Calculated properties

| Formula | Space group | System | measured | Method | Remark | Result |
|---|---|---|---|---|---|---|
| Ni3Sn2Sb | #63 | - | - | r2SCAN+rVV10 | - | formation energy per atom -0.27 eV per atom |
| (0 1 0) Sr2Ag2Ge surface | #15 | 6.0 Å film | - | HSEsol | - | calculated energy band gap 0.00 eV |
| ordered Hf0.5Ti0.5Ni | - | film, in (11-20) orientation,, about 8 Å thick (on the ordered crystal's own axes) | - | HSE06 | - | density of electronic states g(E) within roughly 0.2 eV on either side of the Fermi level 0.468 states/eV per atom |
| (1 0 0) LaPtPdGa2 surface | #129 | 4.3 Å film | - | mBEEF | doubtful | density of electronic states g(E) within roughly 0.2 eV on either side of the Fermi level 0.583 states/eV per atom |
| Ti4GaC2As | #187 | niobium-for-titanium substitution (Nb_Ti) (site 2 of 2), 1 in 16 | - | r2SCAN+SOC | - | density of electronic states g(E) within roughly 0.4 eV on either side of the Fermi level 0.455 states/eV per atom |
| BaSbP2 | #12 | - | - | MACE-MPA-0 (machine-learned potential) | - | formation energy per atom -0.57 eV per atom |
| Ti2PdNiSi4 | #6 | tungsten-for-titanium substitution (W_Ti) (7-fold site), 1 in 8 | - | HSE06 | - | density of electronic states g(E) within roughly 0.4 eV on either side of the Fermi level 0.316 states/eV per atom |
| In3Ga2AlSb6 | #3 | magnesium-for-gallium substitution (Mg_Ga), 1 in 4 | - | r2SCAN | - | calculated widest band gap in the vicinity of the Fermi level 0.349 eV; calculated occupied-unoccupied gap 0.000 eV |
| Cs2ZnP2Se6 | P-1 | Al substituting for Zn, 1 in 4 | - | PBEsol | - | total spin magnetic moment of the cell 1 Bohr magnetons; max. atomic spin moment ms 0.186 Bohr magnetons |
| Pd3Sn | #139 | - | - | SOGGA | - | density of electronic states g(E) within roughly 0.2 eV on either side of the Fermi level 0.355 states/eV per atom; Fermi velocity averaged over the Fermi surface 7.753 10⁵ m/s |
| BaZn2Al5 | Immm | - | - | PET-MAD-S 1.6 (machine-learned potential) | - | bulk modulus B0 63 GPa |
| MnCuGa | P-6m2 | - | - | BEEF-vdW | doubtful: it includes the strain energy of another functional's geometry | formation energy per atom -0.03 eV per atom |
| TaSiTe | #129 | bromine-for-tellurium substitution (Br_Te), 1 in 8 | - | MACE-MPA-0 (machine-learned potential) | doubtful: it includes the strain energy of another functional's geometry | substitution energy 0.20 eV |
| BeZn3SeTe3 | #8 | - | - | BLYP | doubtful: it includes the strain energy of another functional's geometry | formation energy per atom -0.54 eV per atom |
| ordered Pt2Ge0.2Si0.8 | #2 | tin-for-silicon substitution (Sn_Si) (site 2 of 2), 1 in 8 | - | OFR2 | doubtful: it includes the strain energy of another functional's geometry | substitution energy 0.90 eV |
| (1 0 0) ordered ZnS0.25Te0.75 surface | #121 | 8.8 Å film | - | PBEsol | - | E_vac − E_CBM 4.12 eV |
| (10-10) IrPt2 surface | #164 | 21.5 Å film | - | vdW-DF-cx | doubtful: it includes the strain energy of another functional's geometry | surface energy per unit area 2.52 J m⁻² |
| Ru3Cu8 | #12 | silver-for-ruthenium substitution (Ag_Ru) (next to 11 Cu and 1 Ru), 1 in 9 | - | r2SCAN+SOC | doubtful: it includes the strain energy of another functional's geometry | substitution energy -0.30 eV |
| Pb5SnS5Te | #156 | aluminum-for-tin substitution (Al_Sn), 1 in 4 | - | r2SCAN+rVV10 | - | avg. dopant–NN distance (6 neighbors) 2.996 angstrom; change in average atomic volume -0.775 % |
| Cs4CuNi3As4 | #1 | - | - | HSE06 | doubtful: it includes the strain energy of another functional's geometry | formation energy per atom -0.36 eV per atom |
| (1 0 0) IrRh2Zn surface | #139 | 3.8 Å film | - | r2SCAN | - | vacuum work function 4.97 eV |
| HfZrTi2As2 | #63 | - | - | r2SCAN | - | V/N 17.5 Å³/atom |
| Au2Al | #62 | - | Au2Al (γ): formation enthalpy -104.7 kJ/mol | MS-B86bl | doubtful: it includes the strain energy of another functional's geometry | formation energy per atom -0.43 eV per atom |
| (10-10) TiPdAl surface | #194 | 11.5 Å film | - | r2SCAN+SOC | - | density of electronic states g(E) within roughly 0.2 eV on either side of the Fermi level 0.856 states/eV per atom |